Calculated properties

orthorhombic Ga4BiAs3 (Amm2, no. 38), at a temperature of 600 K; r2SCAN+rVV10 (remark: metallic, and in good metals electrons carry most of the heat; the lattice part leaves out scattering by electrons, so may be too high); lattice thermal conductivity 6.0 W/(m K); isotopically pure lattice thermal conductivity 6.1 W/(m K); lattice thermal conductivity in 100 nm grains 4.0 W/(m K); lattice thermal diffusivity 3.6 mm²/s; isochoric heat capacity 1.66 MJ/(m³ K); heat capacity weighted anharmonic linewidth percent of frequency 1.6